{"formula": "diamond-cubic germanium", "xc": "GFN1-xTB (tight binding)", "highest phonon frequency at q = 0 for the cell used in the calculation [1/cm]": 227.2}
{"formula": "Si5Ge3", "sg": "#215", "xc": "Tersoff (force field)", "highest phonon frequency at q = 0 for the cell used in the calculation [1/cm]": 497.0, "ΔH_mix from the Fd-3m end members Ge and Si [meV/atom]": 7.872}